DFT results

We ran HSE on a (100)-oriented CoPt8 surface [I4/mmm] (4.1 Å film) and found that its total magnetic moment per atom is 0.81 μB per atom.

We ran LDA on a neutral H interstitial in Sr2PtH6 [Cmce] (36-atom cell) (remark: doubtful) and found that its total spin magnetic moment of the cell is 0.120 Bohr magnetons and its maximum local spin moment is 0.028 Bohr magnetons.

When a (010)-oriented TaNiGe surface [Pnma] (7.5 Å film) is calculated with r2SCAN+rVV10, the workfunction is 4.78 eV.

We ran LDA on tellurium at the selenium position in Sb3Se2 [R-3m] (1 in 14) and found that its density of electronic states g(E) within roughly 0.4 eV on either side of the Fermi level is 0.513 states/eV per atom.

When hafnium at the calcium position in Ca3InO [Pm-3m] (1 in 21) is calculated with r²SCAN, the density of electronic states g(E) within roughly 0.4 eV on either side of the Fermi level is 0.451 states/eV per atom.

We ran GGA-PBEsol on AgAl2Cu2 [P4/m] and found that its average volume per atom is 13.7 Å^3/atom.

When ordered YSc0.5In0.5N2 [Pmm2] is calculated with HSE, the calculated maximum bandgap in the neighbourhood of the Fermi energy is 1.835 eV and the calculated HOMO-LUMO gap is 1.835 eV.

When a (100)-oriented surface of KAgF3 (potassium silver trifluoride) [Pnma] (9.2 Å film) is calculated with r²SCAN, the average nearest-neighbor distance ⟨dNN⟩ is 2.178 Å, the film thickness t from the outermost nuclear positions is 8.157 Å and the minimum nearest-neighbour distance is 2.014 Å.

When HfTa2TiSe8 [Cm] is calculated with r2SCAN+D3(BJ), the average volume per atom is 22.7 Å^3/atom.

We ran r2SCAN+rVV10 on a two-dimensional (2D) nanosheet of TiSnPtS6 [R3] (4 layers) (remark: doubtful: the cells may differ in a second way, such as a distortion that only some of them made, so their differences needn't come from the stated change) and found that its ionization potential (IP) is 6.62 eV.

When a (110) film of NiFe (about 10 Å thick ({110} on the underlying cubic axes), with Mn for the outermost Fe) is calculated with HSE12s, the calculated Eg is 0.00 eV.

When a (100)-oriented GdIr2Si2 surface [I4/mmm] (8.1 Å film) is calculated with GGA-PBEsol (remark: not the ground state), the density of electronic states g(E) within roughly 0.2 eV on either side of the Fermi level is 0.650 states/eV per atom, the spin polarization P close to the Fermi level is -5.27 % and the maximum local spin moment is 6.970 Bohr magnetons.

When ordered Al0.5Ga1.5SSe2 [P1] is calculated with HSE, the calculated Eg is 2.60 eV.

When a (11-20)-oriented ordered CdS0.2Te0.8 surface [R3m] (6.8 Å film) is calculated with GGA-PBEsol, the ionization potential (IP) is 5.36 eV.

We ran HSE on the (100) surface of MgY4In3 [I4/mmm] (13.1 Å film) (remark: doubtful: it includes the strain energy of another functional's geometry) and found that its surface energy γ is 1.00 J m⁻².

We ran HSE on indium at the gallium position (9-fold site) in CaNiGa6 [P4/mmm] (1 in 24) and found that its substitution energy E_sub is 0.39 eV.

We ran SevenNet-l3i5 (machine-learned potential) on ZrCrMo5P4 [Amm2] and found that its heat of formation is -0.68 eV per atom.

When Co2RhNi2Al5 [Amm2] is calculated with r²SCAN, the heat of formation is -0.71 eV per atom.

We ran LDA on a (010) film of MnFe6Al5 (about 12 Å thick ({110} on the underlying cubic axes), with Mg for the outermost Al) and found that its total magnetic moment per atom is 0.69 μB per atom.

We ran HISS+SOC on a neutral selenium vacancy defect (site 3 of 3) in a sheet of ordered In0.5Ga0.5Se0.75Te0.25 (32-atom cell) (remark: doubtful) and found that its electron affinity is 4.30 eV.

When TiVSnS6 [R3] is calculated with LDA (remark: doubtful: it includes the strain energy of another functional's geometry), the heat of formation is -0.90 eV per atom.

We ran MACE-MPA-0 (machine-learned potential) on hydrogen at the oxygen position in SrIn2O4 (strontium indium oxide) [Fd-3m] (1 in 16) and found that its substitution energy E_sub is 3.86 eV.

When a neutral tin vacancy defect in Pd3Sn [I4/mmm] (32-atom cell) is calculated with HSE12s, the density of electronic states g(E) within roughly 0.4 eV on either side of the Fermi level is 0.287 states/eV per atom.

When Fe3Pd5 [P4/mmm] is calculated with GGA-PBEsol, the average volume per atom is 13.6 Å^3/atom.

When a (10-10)-oriented SrRh2 surface [P63/mmc] (9.3 Å film) is calculated with r2SCAN-L (remark: doubtful: it includes the strain energy of another functional's geometry), the surface energy γ is 1.02 J m⁻².

When a neutral oxygen interstitial in SrSbAsO6 [P312] (27-atom cell) is calculated with r²SCAN, the maximum atomic displacement in the host lattice is 0.691 Å.

We ran HSE on a neutral nickel vacancy defect in ZrTi2NiSi4 [Pm] (32-atom cell, from the pure elements) (remark: doubtful: it includes the strain energy of another functional's geometry) and found that its formation enthalpy is 1.37 eV.

We ran MS-PBEl on a (110) film of TiV2 (about 9 Å thick, with Hf for the outermost Ti) and found that its workfunction is 4.36 eV.

We ran DD-r2SCANH on K2HTiF7 [P21/m] and found that its calculated maximum bandgap in the neighbourhood of the Fermi energy is 11.47 eV and its calculated HOMO-LUMO gap is 11.47 eV.

We ran r2SCAN+rVV10 on Ir3NiSi2 [P-4m2] and found that its density of electronic states g(E) within roughly 0.4 eV on either side of the Fermi level is 0.562 states/eV per atom.

When a two-dimensional (2D) nanosheet of CoO8Cl2 is calculated with r²SCAN, the ionization potential (IP) is 7.71 eV.

When a neutral Ir-on-Mg antisite in Mg3Y3IrAgCu [P3] (27-atom cell, from the pure elements) is calculated with r²SCAN, the formation enthalpy is -0.34 eV.